Q: What does r2SCAN on HSE06 geometries give for a pair made of magnesium replacing hafnium and carbon replacing oxygen (Mg_Hf–C_O) in m-hafnium oxide (charge +1, spin 1/2, on the O site with 3 Hf at a mean 2.08 Å, about C1 symmetry, nucleus: O with 1 C at 1.43 Å, 2 Hf at 2.19 to 2.21 Å and 1 Mg at 2.46 Å, 1.43 Å from the atom with the most spin) (remark: in a test radical the isotropic part was over 25% off the all-electron value)?
A: The ¹⁷O isotropic hyperfine coupling constant is -21.6 MHz and the ¹⁷O anisotropic hfi parameter (A∥ − a)/2 is -16.3 MHz.